r2SCAN on HSE06 geometries run on HfO2 (Pca21, no. 29), defect pair of substitutional Mg on the Hf site and substitutional Mg on the Hf site, charge -1, spin 1/2, about C1 symmetry, nucleus: O with 1 O at 1.33 Å, 1 Mg at 2.06 Å and 1 Hf at 2.30 Å, with the most spin (remark: this charge is never the stable one; the electron may be partly the host's own) finished: net spin on the atom (in its Voronoi cell) = 0.460 electrons
transition-state theory on RPBE//r2SCAN+rVV10 run on α-cristobalite SiO2(101) at a single-silanol coverage of 4.9 groups/nm², etch step (*NH)(*O)2SiF + HCl(g) → (*NH)(*O)SiClF + *OH (HCl breaking the Si-O back bond; NH in place of one of the site's O neighbours), 1.63 nm² supercell (remark: r2SCAN+rVV10 missed its lab check on barriers) finished: log10 of the rate of crossing the barrier in s⁻¹ (from the gas at 1 Torr, per free site, 25 °C) = -25.3, log10 of the rate of crossing the barrier in s⁻¹ (from the gas at 1 Torr, per free site, 250 °C) = -13.5, log10 of the rate of crossing the barrier in s⁻¹ (from the gas at 1 Torr, per free site, 600 °C) = -7.0
PBEsol on r2SCAN geometries run on NiSi (Pnma, no. 62), Ir diffusion by exchange with a vacancy, initial Ir substitution on the Si sublattice with an Si vacancy, most stable pair places Ir on a Ni site, setting b < a < c (remark: not checked against measurements; the host rearranges differently round the pair and the lone vacancy) finished: solute-vacancy binding energy (positive if they attract) = 0.85 eV
r²SCAN run on Ir (Fm-3m), Be migration by the vacancy mechanism, on Ir's site, paired with a vacancy of Ir (remark: not checked against measurements) finished: migration barrier (in all three dimensions) = 1.78 eV, top of the highest hop in which the guest moves (above the lowest guest-vacancy pair) = 0.21 eV, solute-vacancy binding energy (positive if they attract) = -0.06 eV
r2SCAN+rVV10//rev-vdW-DF2 run on SiFCH3(ads) → SiCH3(ads) + F(ads) on Si-terminated Mo5Si3(110) (remark: the same calculation in rev-vdW-DF2 missed its lab check) finished: activation barrier from the adsorbed reactant = 0.81 eV
harmonic transition-state theory on rev-vdW-DF2 run on the reaction SiH3Cl* → SiH2Cl* + H* on Si-terminated IrSi(011) (axes b < a < c) precovered with 5.1 F per nm², 1.57 nm² cell (remark: this method missed its lab check on clean surfaces' barriers; it may split as it lands) finished: log10 of the forward rate constant in s⁻¹ (200 °C) = 11.2, log10 of the forward rate constant in s⁻¹ (300 °C) = 11.3, log10 of the forward rate constant in s⁻¹ (400 °C) = 11.4
PBEsol on HSE06 geometries run on zircon-type HfSiO4, substitutional Ti on the Hf site, charge -2, spin 1, about Cs symmetry, nucleus: O with 1 Si at 1.60 Å, 1 Hf at 2.15 Å and 1 Ti at 2.19 Å, 2.19 Å from the atom with the most spin, mean of 2 alike finished: isotropic ¹⁷O hyperfine coupling a = 3.46 MHz, axial ¹⁷O hyperfine coupling b (A∥ = a + 2b) = 0.35 MHz, quadrupole coupling eQVzz/h of ¹⁷O = -2.56 MHz, net spin on the atom (in its Voronoi cell) = 0.023 electrons
rev-vdW-DF2 run on Al(N(CH3)2)3 adsorbed on Al/Ni-terminated NiAl(110) precovered with 12.2 Al per nm², 1.64 nm² surface supercell (remark: this method missed its lab check on clean surfaces) finished: adsorption energy (negative if bound) = -2.41 eV, change in adsorption energy from the clean surface (positive if weaker) = 0.15 eV
HISS run on vacant O site near the interface of SiO2 on 4H-SiC (0001) and (000-1), 3.1 Å into the amorphous SiO2 from interface 1, the Si face, (0001), of 4H-SiC against SiO2, total charge 0, reaction: Si-Si + NH3 → Si-NH2 + H-Si (remark: one path at one site in one model; the bonds that change differ from those named; an end point may not be fully relaxed; the reactants have a lower arrangement; the products have a lower arrangement; not checked against measurements) finished: reaction energy (final less initial state) = -0.90 eV
ωB97M-V/C-PCM//B3LYP-D4 run on Si–Si cleavage through H3PO4-assisted water attack on SiH(SiH3)F-SiH3 (a molecular model of silicon) in aqueous solution, 3 additional explicit water molecules, 1 M etchant, associative pathway, not the lowest path found (remark: this method missed its lab check) finished: Gibbs energy barrier at 25 °C (largest rise from the reactants or any minimum reached first) = 109.0 kJ/mol
r2SCAN+rVV10 run on AlN(10-10), with one NH2 on each top Al and one H on each top N, after replacing 1.1 NH2 per nm² by Br, 0.93 nm² cell finished: highest occupied level of the slab's upper half (relative to vacuum) = -5.61 eV, lowest unoccupied level of the slab's upper half (relative to vacuum) = -1.26 eV
r2SCAN+rVV10 with PBEsol's Born charges and ε∞ run on (La, V) co-doped rutile TiO2 with 1 La and 1 V on Ti sites in 16 formula units, lowest-energy configuration found, relaxed to zero stress, space group P1, ideal rutile axes with a ≤ b, single domain at 0 K and constant strain (remark: this method missed its lab check; the rutile cell is partly reconstructed; the rutile cell can't hold a distortion that may lower it; the cell is polar, so this may be a frozen ferroelectric's response; undoped rutile TiO2 comes out much too soft) finished: permittivity between fields of ±1 MV/cm (along c) = 202, polarization induced by 1 MV/cm (along c, in the stiffer sense) = 16.22 μC/cm², energy density stored at 1 MV/cm (along c, in the stiffer sense) = 7.95 J/cm³, polarization induced by 1 MV/cm (along c, in the softer sense) = 19.36 μC/cm², energy density stored at 1 MV/cm (along c, in the softer sense) = 10.09 J/cm³
r2SCAN+rVV10 on rescaled r2SCAN geometries run on Al (Fm-3m), interstitial He, another low site, He next to 4 Al, 1.72 Å from the nearest ideal Al site (remark: not checked against measurements) finished: relative energy (above r2SCAN's most stable site, which has He next to 6 Al; without zero-point energy) = 0.11 eV
binary-encounter-Bethe (BEB) theory on Hartree-Fock orbitals with an ωB97M-V threshold run on gaseous Cr(C2H4)(CO)5, name: pentacarbonyl(ethylene)chromium (remark: not checked against measurements; its ionization threshold is unsure) finished: electron-impact ionization rate coefficient (Maxwellian electrons, kT = 2 eV) = 5.3e-16 m³/s, electron-impact ionization rate coefficient (Maxwellian electrons, kT = 3 eV) = 3.4e-15 m³/s, electron-impact ionization rate coefficient (Maxwellian electrons, kT = 5 eV) = 2e-14 m³/s, electron-impact ionization rate coefficient (Maxwellian electrons, kT = 10 eV) = 1.1e-13 m³/s
PBEsol (partly with r2SCAN force constants) + T-matrix and Boltzmann transport run on alpha-Al2O3, substitutional vanadium on the Al site, charge state +2, free-carrier scattering neglected, directionally averaged (remark: the same calculation in r2SCAN missed its lab check on dopants that give free carriers; the defect's scattering is probably a little low) finished: lattice thermal conductivity at 300 K (1e17 defects/cm³) = 36.5 W/(m K), lattice thermal conductivity at 300 K (1e18 defects/cm³) = 36.4 W/(m K), lattice thermal conductivity at 300 K (1e19 defects/cm³) = 35.5 W/(m K), lattice thermal conductivity at 300 K (1e20 defects/cm³) = 29.9 W/(m K), lattice thermal conductivity at 300 K (1e21 defects/cm³) = 17.5 W/(m K)
r²SCAN run on single O atom inserted into amorphous TiB2, averaged over supercells, no ZPE correction (remark: not checked against measurements; the glass itself settled at a site, which makes this unsure; a most stable site has a host atom moved to another place, and a lower one may have been missed; a learned potential made the glass) finished: solution energy at the most stable site (per atom, from triplet O2 gas) = -3.93 eV
RPBE on r2SCAN geometries run on OsAl (Pm-3m), Ta on Al's site (remark: not checked against measurements) finished: solution energy (against bulk Ta and bulk Al) = -0.67 eV
HSE06 run on Al7BN8 (Cm, no. 8), substitutional Nb on the Al site, ordered compound, not a random alloy, Wyckoff site 4b, 4 × N at d_avg = 1.90 Å (remark: less sure for a partly filled d or f shell; the host's gap may be too narrow) finished: transition level above valence band (+2/+1) = 2.82 eV, transition level below conduction band (+2/+1) = 2.23 eV, transition level above valence band (+1/0) = 3.44 eV, transition level below conduction band (+1/0) = 1.61 eV, transition level above valence band (0/-1) = 4.13 eV, transition level below conduction band (0/-1) = 0.91 eV
DLPNO-CCSD(T)/CBS//B3LYP-D4 plus ωB97M-V/SMD solvation with no outer waters and a literature proton hydration energy run on ionization of the monoanion [TaO(C3H2O4)(OH)2(H2O)]⁻ to the dianion [TaO(C3H2O4)(OH)3]²⁻ and H⁺ in aqueous media, ligand, in any protonation state: malonate (remark: the same calculation in ωB97M-V/SMD missed its lab check; the method's mean absolute error on like measurements is 4.4 log units) finished: pKa at 25 °C = 9.7
r²SCAN run on amorphous InZnO_x (In/Zn = 1/5), Zn atom (bonded to 4 O; 3.66 Å from the defect) at interstitial H (charge -1; as H on metal; nearest metals Zn at 1.6 Å, In at 1.9 Å, Zn at 2.2 Å, Zn at 3.1 Å and In at 3.2 Å) (remark: not checked against measurements; a learned potential made the glass; usually not the lowest form at this charge; includes a lasting rearrangement of the glass; without the cell's charged background, about 0.2 eV higher per unit of positive charge; with the core hole its sign may differ) finished: initial-state Zn 1s binding-energy shift (relative to its element's mean in the defect-free film) = -0.29 eV, initial-state Zn 1s binding-energy shift (relative to the same atom without the defect) = -0.26 eV
binary-encounter-Bethe (BEB) theory on Hartree-Fock orbitals with an ωB97M-V threshold run on gaseous AlH(PH3), name: hydrido(phosphine)aluminium (remark: this method missed its lab check) finished: peak total electron-impact ionization cross section = 9.77 Å²
PBEsol on HSE06 geometries run on wurtzite ZnO, substitutional Ir on the Zn site, charge 0, spin 3/2, about C3v symmetry, nucleus: O with 3 Zn at 1.96 to 1.97 Å and 1 Ir at 2.15 Å, 2.15 Å from the atom with the most spin, mean of 3 alike finished: isotropic ¹⁷O hyperfine coupling a = -21.3 MHz, axial ¹⁷O hyperfine coupling b (A∥ = a + 2b) = -4.02 MHz, quadrupole coupling eQVzz/h of ¹⁷O = -1.64 MHz, net spin on the atom (in its Voronoi cell) = 0.168 electrons
r2SCAN on r2SCAN+rVV10 geometries run on bare TiN(100), surface Ti atom (bonded to 5 N, and to O of the adsorbate; level with the adsorbate-free surface's top heavy atom; one of 2 alike) beside reacted BuPO3H2 (split into C4H10O3P (on Ti) and H (on Ti)), coverage 0.56 per nm² (remark: other products may be lower) finished: Bader charge of Ti (ground state) = 1.97 e, Bader charge of Ti (with the core hole, counting its charge) = 1.60 e
optB88-vdW//rev-vdW-DF2 run on C2 dissociation (C2* → 2 C*) on the mixed Al/Co termination of CoAl(110) (remark: not checked against measurements; the program warned about an electronic state) finished: reaction energy (each species adsorbed separately) = -0.38 eV